Simulation summary

Task: estimate the PBEsol result for the (100) Ta2RuSi2 surface (space group C2/m) (8.6 Å film).
Answer: computed energy band gap 0.00 eV